Calculated properties

* bare W(110) versus amorphous SiO2 with 4.1 OH per nm², initial uptake of (cyclopentadienyl)tris(dimethylamido)hafnium after the inhibitor benzotriazole (100 Pa; a layer with a one-molecule gap in each cell wherever it stays), precursor at 10 Pa: transition-state theory on rev-vdW-DF2//r²SCAN+rVV10 (no better than guessing on published processes) (remark: this method missed its lab check on sticking probabilities; first steps on ideal surfaces, not a film's selectivity; one patch of a glass that a learned potential made; the slab has a lower form; this approach missed its lab check on selectivity; uptake on SiO2 is rough; uptake on W(110) may be too high) base-10 logarithm of the uptake rate on W(110) relative to SiO$_2$ at 150 °C 0.8, base-10 logarithm of the uptake rate on W(110) relative to SiO$_2$ at 250 °C 1.8, base-10 logarithm of the uptake rate on W(110) relative to SiO$_2$ at 350 °C 1.3